compound; space group; system; method; result
NbVC; P3m1, No. 156; S_C (next to 6 V), 1 out of 12; PET-MAD-S 1.6 (machine-learned potential); ΔE_sub 0.03 eV
Mn₂FePt₃Ni₆; P4/mmm, No. 123; Cu_Ni (next to 4 Mn, 4 Ni and 4 Pt), 1 out of 24; DFT-PBEsol; "DOS within ~0.4 eV of E_F 0.903 states/eV per atom; spin polarisation near the Fermi level -6.22 %; total magnetic moment per cell 57.47 Bohr magnetons; highest spin magnetic moment among all atomic sites 3.396 Bohr magnetons"